Simulation summary

At the DD-PBE0 on HSE06 geometries level, a vacancy of O next to a vacancy of O in monoclinic ZrO2 (P21/c) (charge -1, spin 1/2, on the O site with 4 Zr at a mean 2.21 Å and the O site with 4 Zr at a mean 2.21 Å, about Ci symmetry, nucleus: Zr with 7 O at 2.05 to 2.28 Å, 4.07 Å from the atom with the most spin, mean of 2 alike) (remark: hardly checked against measurements for such a metal; much of the isotropic part may be the PAW potential's error; the isotropic part is numerically unsure by about 3 MHz; the orbital term is left out, and may be large; the isotropic part lacks core polarization) shows an isotropic ⁹¹Zr hyperfine coupling a of -2.36 MHz. According to r²SCAN + transition-state theory, H interstitial in 5:1:3 (In:Ga:Zn) amorphous In-Ga-Zn oxide (structure 2, 168 atoms per cell) (remark: a learned potential made the glass; the activation energy is too high, to judge by measurements) has a log10 of the defect's diffusivity in cm²/s (charge +1, at 100 °C) of -22.4, a log10 of the defect's diffusivity in cm²/s (charge +1, at 200 °C) of -17.7, a log10 of the defect's diffusivity in cm²/s (charge +1, at 300 °C) of -14.7 and a log10 of the defect's diffusivity in cm²/s (charge +1, at 400 °C) of -12.5. According to HSE06 on r²SCAN+rVV10 geometries, TiO2 (brookite, 5 Hf in place of Ti per 8 f.u. cell) (one SQS realization, zero-stress geometry, s.g. P1) (remark: not checked against measurements; the brookite cell's phonons weren't tested) has a calculated band gap of 4.56 eV. At the rev-vdW-DF2//r²SCAN+rVV10 level, the reaction 1/2 H2(g) → H(surface) on H-covered Ni(110) at a coverage of 17.7 H atoms/nm², starting from the clean surface (in-plane supercell area: 0.68 nm2) (remark: r2SCAN+rVV10 missed its lab check; its electronic state is in doubt) shows a mean reaction energy (from zero up to this coverage) of -0.42 eV and a mean reaction energy (from 11.8 per nm² up to this coverage) of -0.39 eV. According to rev-vdW-DF2, Si2H6 adsorbed on Si-terminated NiSi2(111) (remark: this method missed its lab check) has an adsorption energy (negative if bound) of -0.36 eV and a formation energy (against SiH4(g) and H2(g)) of -0.25 eV. At the r²SCAN ΔSCF on r²SCAN+rVV10 geometries level, a C atom (in C4H10Al; bonded to 3 H and C; 2.7 Å above the adsorbate-free surface's top heavy atom) of the adsorbed product of the step O-H* + AlEt3 → O-AlEt2* + C2H6 on (101) face of alpha-cristobalite SiO2 carrying 4.9 hydroxyls per square nanometre as single silanols (at a coverage of 0.61/nm²) (remark: not checked against measurements; the product may have lower forms) shows a core-level C 1s binding-energy shift (relative to C bonded to 3 H and C in gaseous AlEt3) of -0.44 eV, an initial-state part of the C 1s shift (relative to C bonded to 3 H and C in gaseous AlEt3) of 0.13 eV and a final-state (screening) part of the C 1s shift (relative to C bonded to 3 H and C in gaseous AlEt3) of -0.57 eV. According to DFT-r2SCAN, a periodically ordered alloy containing 1 Ga_Al per 6 Al lattice sites in AlN (P63mc) (hexagonal wurtzite, P31m-symmetric Al5GaN6 cell with no net charge, stretched along [0001], free of lateral and shear stress) has a transverse strain (perpendicular to the load and to [2-1-10], at 15% tensile strain) of -1.3 %, a transverse strain (perpendicular to the load and to [2-1-10], at 16.2% tensile strain) of -1.2 % and a transverse strain (perpendicular to the load and to [2-1-10], at 17.5% tensile strain) of -0.9 %. According to rev-vdW-DF2, the SiF2/Ir(211) adsorption system has a zero-point energy change on adsorption of 0.06 eV, a net Bader charge on the adsorbate of 0.55 e, a work function change on adsorption (one adsorbate per 1.09 nm²) of 0.41 eV and a highest harmonic wavenumber of the adsorbate of 867 cm-1. At the transition-state theory on r²SCAN+rVV10 level, the reaction [C2H5O]* + Ru(EtCp)2 → EtCp* + [C2H5O]Ru(EtCp) (Ru(EtCp)2 = bis(ethylcyclopentadienyl)ruthenium) at a full inhibitor layer of ethanol (bound by EtOH → C2H5O* + ½ H2; 5.9 per nm²), less one molecule per cell, on bare (110) face of molybdenum (1.54 nm² supercell, gas pressure 10 Pa) (remark: not checked against measurements; a lower path may exist; from a constrained structure, not a true saddle; the reference layer relaxed to a lower form; with estimated vibrations) shows a log10 of the prefactor of the reaction from the adsorbed state in s⁻¹ (250 °C) of 12.9 and a log10 of the rate constant of the reaction from the adsorbed state in s⁻¹ (250 °C) of -27.3. At the HSE06 on r²SCAN geometries level, slip by 1/2[1-10] on (111) in InP (F-43m) (in the shuffle set, under 3% tensile strain along the plane's normal, counting the work against that constant stress) (remark: not checked against measurements; the cell has little or no gap) shows a unstable stacking fault energy (also relaxed sideways) of 1001 mJ/m². According to a mean-field microkinetic model on optB88-vdW//rev-vdW-DF2 (worse than guessing on published processes), thermal ALD of MoSi2 on Si-terminated tetragonal MoSi2(112) from MoH2Cp2, then Si2H6 (doses: 10 Pa for 2 s then 100 Pa for 10 s, with 5 s purges) (remark: this model missed its lab check; growth from the precursor alone may be false; the model has no sink for the precursor's carbon, so any that stays limits growth; saturation is unsure, as dense layers rebuild the surface; no growth of MoSi2, with solid SiC favoured; that may be false, as this functional puts deposition too far uphill) has a net Mo growth per cycle (100 °C) of 0.00 atoms/nm², a net Si growth per cycle (100 °C) of 0.00 atoms/nm², a net Mo growth per cycle (200 °C) of 0.00 atoms/nm², a net Si growth per cycle (200 °C) of 0.00 atoms/nm², a net Mo growth per cycle (300 °C) of 0.00 atoms/nm² and a net Si growth per cycle (300 °C) of 0.00 atoms/nm². According to r²SCAN+rVV10, the reaction N-H* + N-SiH2(NEt2)* → (N)2SiH2* + HNEt2 (later ligand exchange; following N-H* + SiH2(NEt2)2 → N-SiH2(NEt2)* + HNEt2; the grafted Si is bonded to one NH of the surface) on β-Si3N4(0001) surface with 6.0 NH2/nm² and 6.0 NH/nm² (1.50 nm² simulation cell) (remark: not checked against measurements) has a reaction energy (to the separated products) of 0.69 eV, a reaction energy (to the adsorbed products, before desorption) of 0.30 eV and a desorption energy of the gaseous product of 0.39 eV. At the ωB97M-V//ωB97X-D3(BJ) level, the gas-phase dissociative ionization e⁻ + Co(CO)2(NO)(N2) → Co(CO)(NO)(N2) + CO⁺ + 2 e⁻ (remark: not checked against measurements; spin-contaminated) shows a thermochemical threshold energy at 0 K of 15.37 eV. At the B3LYP-D4/C-PCM level, the first intermediate in the aqueous cleavage of the Si-Ge bond of SiH2(OH)-GeH3 (a cluster model of SiGe) by water (3 further explicit waters, in pure water, associative path; at this point: adduct) shows a Si-Ge distance (bond to the leaving group) of 2.583 Å. At the transition-state theory on r²SCAN+rVV10 level, Cl/NiSi(010) (single adatom, clean surface, Pnma setting with b shortest) (remark: this method missed its lab check on barriers; probably depends on the cell's size; the thin slab distorts; the surface is metastable, as it has a lower form) shows a rate per path of hopping in the second easiest direction (25 °C) of 0.00032 s⁻¹, a rate per path of hopping in the second easiest direction (100 °C) of 0.48 s⁻¹, a rate per path of hopping in the second easiest direction (250 °C) of 2000 s⁻¹ and a rate per path of hopping in the second easiest direction (400 °C) of 200000 s⁻¹. According to rev-vdW-DF2, the reaction Ir(cyclo[CCHCHCHCH])* → Ir* + cyclo[CCHCHCHCH]* on Si-terminated IrSi(011) (axes b < a < c) (remark: the saddle has no imaginary mode on a rigid slab) has a Ir-C distance in the transition state (breaking bond) of 2.97 Å, a net Bader charge on the adsorbate in the transition state of -1.55 e and a zero-point correction to the forward barrier of -0.04 eV. At the B3LYP-D4/C-PCM level, the second intermediate in the aqueous cleavage of the Si-N bond of Si(OH)3-NHSiH3 (a cluster model of silicon nitride) by acid hydrolysis with H3O⁺ (3 further explicit waters, etchant at 1 mol/L, associative path; at this point: adduct) shows a Si-N distance (bond to the leaving group) of 2.020 Å. According to transition-state theory on RPBE//r²SCAN+rVV10, the ligand transfer F* + BCl3 → Cl* + BFCl2, which hands Cl to a top Sn atom (originally bonded to 5 O and 1 F) on surface-fluorinated rutile-type SnO2(110) with an areal F density of 9.3 nm⁻² (in-plane supercell area: 1.29 nm2) (remark: r2SCAN+rVV10 missed its lab check on barriers; its electronic state is in doubt; sensitive to the slab's thickness) has a log10 of the rate of crossing the barrier in s⁻¹ (from the gas at 1 Torr, per free site, 150 °C) of -14.5, a log10 of the rate of crossing the barrier in s⁻¹ (from the gas at 1 Torr, per free site, 250 °C) of -11.6 and a log10 of the rate of crossing the barrier in s⁻¹ (from the gas at 1 Torr, per free site, 350 °C) of -9.6. At the B2GP-PLYP-D3(BJ)//ωB97X-D3(BJ) level, the gas-phase dissociative ionization e⁻ + GeH2(OMe)2 → GeH(OMe)2 + H⁺ + 2 e⁻ (remark: not checked against measurements) shows a thermochemical threshold energy at 0 K of 17.02 eV. According to rev-vdW-DF2, the reaction Ru(CH2CHCH2)(cod)* → Ru(CH2CHCH2)* + cod* on Ru(0001) (cod: 1,5-cyclooctadiene) (remark: this method missed its lab check; only an estimate, as no saddle converged) has an activation barrier from the adsorbed reactant of 1.66 eV. According to harmonic transition-state theory on optB88-vdW//rev-vdW-DF2, the reaction Rh(EtCp)* + H* → Rh* + EtCpH* on Rh(211) (EtCpH: 1-ethylcyclopentadiene) (remark: the same calculation in rev-vdW-DF2 missed its lab check on barriers; the saddle is only one stage's, and another may be higher; DFT didn't follow the whole path; the saddle is mainly another motion than the bond's breaking) has a log10 of the forward rate constant in s⁻¹ (200 °C, per site at unit coverages) of -0.4, a log10 of the forward rate constant in s⁻¹ (300 °C, per site at unit coverages) of 1.8, a log10 of the forward rate constant in s⁻¹ (400 °C, per site at unit coverages) of 3.3 and a log10 of the backward rate constant in s⁻¹ (300 °C, per site at unit coverages) of 6.1. According to r²SCAN+rVV10, AlMe2Cl/Si(111):F with one F on every top Si atom (molecular adsorption, coverage 0.87 nm⁻²) (remark: not checked against measurements; an idealized termination; at best metastable, as a reacted form is lower in r2SCAN+rVV10) has an adsorption energy (against half a free [AlMe2Cl]2 molecule) of 0.23 eV. According to LAK on r²SCAN geometries, an O atom (bonded to 3 In and 1 Zn; 3.36 Å from the defect) at an O vacancy holding two H (charge +2; as one H on metal and a hydroxyl; the missing O was bonded to 2 In and 2 Ga; nearest metals Ga at 1.8 Å, In at 2.0 Å, Ga at 2.4 Å, In at 2.6 Å and In at 3.7 Å) in amorphous InGaZnO4 quenched at 270 K/ps (remark: such values missed their lab check; a learned potential made the glass; the sign means little, as η is near 1) has a quadrupole coupling C_Q of ¹⁷O of 1.67 MHz. At the ωB97X-D3(BJ) level, the reactant complex of the gas-phase reaction MoO2Br2 + SiH(OSiH3)3 → MoO2(Si(OSiH3)3)Br + HBr (singlet; second reactant: a molecular model of a hydride; surface modeled: silica) shows a H-Br distance (bond that the reaction forms) of 4.17 Å and a H-Br Mayer bond order (bond that the reaction forms) of 0.00. According to DFT-r2SCAN, ZrO2:Mn (9.38 cat%) in the monoclinic P21/c phase with compensating V_O on 4.69% of sites (0 GPa, Zr29Mn3O61 quasirandom supercell, single configuration) (remark: not checked against measurements) has a shortest edge of the pseudocubic cell of 5.173 Å, a middle edge of the pseudocubic cell of 5.195 Å and a longest edge of the pseudocubic cell of 5.331 Å. According to LAK on r²SCAN geometries, an O atom (bonded to 3 Ga; 3.92 Å from the defect) at interstitial H (charge -1; as H on metal; nearest metals Ga at 1.6 Å, Ga at 1.7 Å, Ga at 2.5 Å, Ga at 2.6 Å and Ga at 3.2 Å) in amorphous Ga2O3 (remark: such values missed their lab check; a learned potential made the glass; usually not the lowest form at this charge) has a quadrupole coupling C_Q of ¹⁷O of 5.44 MHz. According to rev-vdW-DF2, CH3O(ads) → HCHO(ads) + H(ads) on Ni-terminated δ-Ni2Si(100) (axes b < a < c) has a C-H distance in the transition state (breaking bond) of 1.74 Å, a magnitude of the transition state's imaginary frequency (rigid slab) of 574 cm-1, a net Bader charge on the adsorbate in the transition state of -0.88 e and a zero-point correction to the forward barrier of -0.16 eV. At the DFT-r2SCAN level, the complex formed by an oxygen vacancy and silver incorporated on the zinc sublattice (V_O–Ag_Zn) in zincite (ZnO) (in the q = +1 charge state) (remark: such values missed their lab check) shows an initial-state O 1s binding-energy shift from the perfect crystal (mean over 3 atoms 2.7 Å from the defect's centre) of -0.03 eV, an initial-state O 1s binding-energy shift from the perfect crystal (one atom 3.1 Å from the defect's centre) of 0.63 eV, an initial-state O 1s binding-energy shift from the perfect crystal (mean over 3 atoms 3.3 Å from the defect's centre) of 0.68 eV, an initial-state O 1s binding-energy shift from the perfect crystal (one atom 3.6 Å from the defect's centre) of 0.68 eV, an initial-state O 1s binding-energy shift from the perfect crystal (one atom 3.7 Å from the defect's centre) of 0.69 eV and an initial-state O 1s binding-energy shift from the perfect crystal (mean over 2 atoms 3.8 Å from the defect's centre) of 0.69 eV. At the HISS level, V_O–N complex near the a-SiO2/a-InGaZnO4 interface, model 2 (distance from interface 1 into the amorphous SiO2: 1.7 Å) (remark: one site in one model; includes a wider rearrangement of the stack; not checked against measurements) shows a binding energy (positive if bound) relative to a free N atom (charge +2 before and after) of 3.07 eV, a binding energy (positive if bound) relative to a free N atom (Fermi level at the VBM of amorphous InGaZnO4) of 3.07 eV and a binding energy (positive if bound) relative to a free N atom (Fermi level at mid-gap of amorphous InGaZnO4) of 3.51 eV. At the rev-vdW-DF2//r²SCAN+rVV10 level, a full inhibitor layer of acetic acid (bound by AcOH → C2H3O2* + ½ H2) on bare Cu(111) (1.48 nm² cell, 6.7 molecules per nm²) (remark: r2SCAN+rVV10 missed its lab check on layers' densities and losses) shows a mean reaction energy per molecule of -0.56 eV and a reaction energy of putting back the most weakly held molecule of -0.50 eV. At the B2GP-PLYP-D3(BJ)//ωB97X-D3(BJ) level, the gas-phase dissociative electron attachment e⁻ + BMe2(SMe) → BMe(SMe)⁻ + CH3 (remark: not checked against measurements) shows a thermochemical threshold energy at 0 K of 3.84 eV. According to HSE06-D3//r²SCAN+rVV10, HexSH adsorbed on amorphous Al2O3 with 7.2 OH per nm² (molecular adsorption, coverage 0.45 nm⁻²) (remark: not checked against measurements; one small patch, and a learned potential made the glass; the surface is metastable, as it has a lower form) has an adsorption energy (negative if bound) of -1.16 eV.